Calculated properties

Formula  System  Theory  Result
Si(001)-(2×1) surface terminated with hydrogen except at the reaction site  band of the Si-Cl stretch of Cl bonded to Si (one mode per cell) at the reacting site before the step Cl* + H* → HCl(g) (with both atoms from the first of two neighbouring top atoms that aren't dimerised (SiH-Cl and GeH-H); each site atom also has an outer H), 2.4 nm² surface cell  GGA-PBEsol  wave number (harmonic) 521 1/cm
gaseous C2F5CH=CH2  name: 3,3,4,4,4-pentafluoro-1-butene  G0W0@ωB97X-D3(BJ)//ωB97X-D3(BJ)  binding energy of the occupied level numbered 7 from the HOMO, degenerate sets counted once 16.4 eV; binding energy of the occupied level numbered 8 from the HOMO, degenerate sets counted once 16.7 eV; binding energy of the occupied level numbered 9 from the HOMO, degenerate sets counted once 17.3 eV; binding energy of the occupied level numbered 10 from the HOMO, degenerate sets counted once 18.5 eV; binding energy of the occupied level numbered 11 from the HOMO, degenerate sets counted once 19.5 eV